Computed values

cubic MgO [Fm-3m, #225], lithium-nitrogen pair (Li_Mg–N_O), -1 charge state, total spin 1/2, approximate point group C_4v
functional: r2SCAN on HSE06 geometries
net unpaired spin on all lithium atoms combined: 0.03 electrons
net unpaired spin on all magnesium atoms combined: 0.04 electrons
net unpaired spin on all nitrogen atoms combined: 0.79 electrons
net unpaired spin on all oxygen atoms combined: 0.14 electrons